First-principles data

- monoclinic GeSi5N8 in Pm, neutral vacant nitrogen site (Va_N) (site 6 of 8), 28-atom cell: GGA-PBE mean outward shift of the defect site's first shell of neighbours -0.032 Å, largest shift of a host atom 0.046 Å